DFT results

PET-OMat-S+D3(BJ) (machine-learned potential) run on Na₂HSI [P2₁/m, No. 11], neutral I monovacancy, 40-atom cell, from the pure elements finished: formation energy = 2.97 eV
PBEsol run on ScAlTaNbO₈ [Cm, No. 8] finished: atomic volume = 12.7 A^3/atom